Calculated properties

With r2SCAN+rVV10, we obtain for CH3COOH on the clean Ag(111) surface (molecular adsorption, coverage 0.87 nm⁻²) (remark: this method missed its lab check) an adsorption energy, defined as E(adsorbate/surface) − E(surface) − E(free adsorbate) of -0.53 eV.
Calculations on the band of the bend of OH bonded to two In (one mode per cell) at the reacting site before the step O-H* + MoO2Cl2 → O-MoO2Cl* + HCl on hydroxylated bixbyite In2O3(111), with 3.4 bridging OH per nm² (1.8 nm² cell) with PBEsol (remark: not checked against measurements) yield an infrared intensity per cell for polarization perpendicular to the surface of 0.2 km/mol.
Calculations on substitutional Hf on the W site in amorphous W₂C (averaged over sites) with RPBE on r2SCAN geometries (remark: not checked against measurements; a learned potential made the glass; sites were chosen for an easy hop of the host's atom) yield an impurity–vacancy binding energy with a neighboring V_W (positive values mean attraction) of 0.19 eV, a migration energy for exchange with a neighbouring W vacancy of 0.43 eV and a ΔQ relative to W self-diffusion (ΔE_m − E_b, vacancy mechanism, E_b > 0 for attraction) of -0.72 eV.
With HSE06, we obtain for Tiᵢ in hafnon (hafnium orthosilicate) (using elemental reference phases for the atomic chemical potentials) (remark: a lower state may be missing; a hybrid suits this metal reservoir poorly; not checked against measurements) a defect formation energy E^f for a mid-gap Fermi level of 1.90 eV, a q minimizing the formation energy E_f(q) at E_F = E_g/2 above the VBM of 2 e, an E_f(q = +4, E_F = E_VBM) of -10.80 eV, an E_f(q = +3, E_F = E_VBM) of -8.74 eV, an E_f(q = +2, E_F = E_VBM) of -5.34 eV and an E_f(q = +1, E_F = E_VBM) of -0.45 eV.
With rev-vdW-DF2, we obtain for Ta(CH₃)₂(NH)Cl₂ adsorbed on the N termination of epsilon-TaN(101̄1) (remark: this method missed its lab check; some starts fell apart, so it may be short-lived) a ΔE_f (vs. Ta(s), CH₄(g), HCl(g), NH₃(g), H₂(g)) of -4.53 eV.
With HSE06 on r2SCAN geometries, we obtain for Cd substituting for Ga at the Ga core of a 30° Shockley partial in gallium(III) arsenide (GaAs) (space group F4̄3m) (Burgers vector 1/6⟨112⟩, line along ⟨110⟩, glide plane (111), core structure: glide set, with its core atoms paired along the line, one defect per 16.0 Å of line) (remark: the same calculation in r2SCAN missed its lab check in Si; includes the potential of a charged line, which depends on the cell) an E_b to the dislocation (E_b > 0 attractive), E_F at midgap, q_core = +1, q_bulk = -1 of 0.39 eV and a defect–dislocation interaction energy at defect charge q = -1, with attraction counted as positive of 0.22 eV.
Calculations on the recoil ejection of SiCl2 from the surface of reconstructed NH₂- and NH-terminated amorphous Si₃N₄ surface with 6.9 HCl/nm² added (28.07 eV center-of-mass recoil of SiCl₂ along the outward normal, with its Si atom 4.09 Å below the highest atom and 2 Si-N bonds to the substrate, cell area 1.16 nm², T = 0 K, one trajectory) with r2SCAN molecular dynamics (remark: a learned potential made the glass) yield a ΔPE at 61.04 fs of 13.16 eV, a ΔPE at 71.54 fs of 13.92 eV, a ΔPE at 83.54 fs of 14.70 eV, a ΔPE at 104.54 fs of 15.31 eV and a ΔPE at 118.04 fs of 14.17 eV.
With r2SCAN, we obtain for amorphous gallium zinc oxide (Ga:Zn = 5:1 in atomic ratio) with interstitial oxygen (defect charge -1, three O–Ga bonds of 1.88, 1.92 and 2.05 Å) (remark: a learned potential made the glass; a lower form of another sort isn't counted) a Bader effective charge of that O of -1.15 e.
With HSE06, we obtain for Irᵢ in α-aluminum oxide (space group R3̄c) (charge-state-specific ground-state geometry) (remark: the same atoms are lower as another defect; not checked against measurements) a lowest principal value of the elastic dipole tensor for q = +3, E_F = E_VBM (positive = expansive) of 15.8 eV, an elastic dipole P_mid (intermediate eigenvalue, positive for outward expansion of the crystal), charge +3, E_F = VBM of 15.8 eV and a largest principal value of the elastic dipole tensor in charge state +3 with the Fermi level at the VBM (positive for lattice expansion) of 60.7 eV.
With ωB97M(2) with measured sublimation enthalpies, we obtain for the reaction Ru(hfac)2(CO)2(g) + 6 HCOOH(g) → Ru(s) + 18 CO(g) + H2(g) + 12 HF(g) (hfac: hexafluoroacetylacetonate) (remark: the same calculation in ωB97M-V missed its lab check) a reaction enthalpy ΔH at T = 298 K of 6.48 eV.
With DD-PBE0 on HSE06 geometries, we obtain for a Mg_{Zr}-Y_{Zr} pair in m-zirconium dioxide (charge 0, spin 1/2, about C1 symmetry, nucleus: Zr with 7 O at 2.06 to 2.32 Å, 2.32 Å from the atom with the most spin) a Voronoi atomic spin population ρ of -0.004 electrons.
Calculations on an In atom (bonded to 5 O; 3.99 Å from the defect) at an O vacancy (charge +2; the missing O was bonded to 3 Ga; nearest metals Ga at 2.4 Å, Ga at 2.8 Å, Ga at 2.9 Å, Ga at 3.2 Å and Ga at 3.3 Å) in amorphous phase of In-Ga-Zn-O with 1:4:1 cation stoichiometry with HSE06 on r2SCAN geometries (remark: such values missed their lab check, which had only other elements; a learned potential made the glass; includes a lasting rearrangement of the glass) yield a nuclear quadrupole interaction constant C_Q(¹¹⁵In) of 112 MHz.
With rev-vdW-DF2, we obtain for the reaction Al(N(CH3)2)3* → Al(N(CH3)2)2* + N(CH3)2* on Al/Ni-terminated NiAl(110) precovered with 2.4 dmap per nm² (1.64 nm² cell, dmap: 1-dimethylamino-2-propoxide) (remark: the layer has a lower arrangement that the search missed; the surface itself rearranges; the layer rearranges into a higher form than its reference, and a lower one may exist) an Al–N distance in the transition state, breaking bond of 3.11 Å, an absolute value of the transition-state imaginary frequency, frozen slab of 104 cm-1, a Q_ads^TS (Bader, net) of -0.39 e and a ΔE_ZPE‡ for the forward reaction of -0.05 eV.
Calculations on surface reaction Ti(CH₃)Cl₃* → TiCl₃* + CH₃* over Si-terminated C54-phase TiSi₂(111) pre-covered by 5.9 I atoms per square nanometre (1.36 nm² surface supercell) with harmonic transition-state theory on rev-vdW-DF2 (remark: this method missed its lab check on clean surfaces' barriers; the layer has a lower arrangement that the search missed; any barrier to entering the layer is left out; only an estimate, as no saddle converged; may be too fast, as any rise to the separated fragments isn't counted) yield a log₁₀ of the reaction probability per gas-surface collision at 300 °C, without blocking by the layer of -6.1.
Calculations on a capacitor at V = 0 (film: wurtzite AlN (0001), both electrodes: TiN (111) with Ti termination) (8 cation planes thick, rock-salt TiN strained to fit the film, abrupt single-domain model, with 1/3 N removed for each outermost cation at its top interface, at the bottom electrode) with TASK on r2SCAN+rVV10 geometries (remark: the same calculation in r2SCAN+rVV10 missed its lab check; sensitive to spin; includes any change in the interface's bonding) yield a change in electron Schottky barrier height on polarization reversal (P away from minus toward the electrode) of -0.53 eV.
With RPBE on r2SCAN geometries, we obtain for the recoil ejection of H from the surface of clean Si(100)-p(2×2) buckled-dimer surface after addition of 6.8 HF per nm² (H recoil perpendicular to and away from the surface, site 1.88 Å below the outermost atom, 1 H–Si surface bond, cell area 1.18 nm², 0 K) (remark: the same calculation in r2SCAN missed its lab check on differences between elements' cohesive energies) an energy to remove a neutral H atom to infinity without relaxation of 3.34 eV.